Calculated properties

YCaSi₄ in I4̄m2, #119; DFT (r2SCAN); C11: 115 GPa; C12: 35.2 GPa; C13: 56.8 GPa; C33: 207 GPa; C44: 46.2 GPa; C66: 24.8 GPa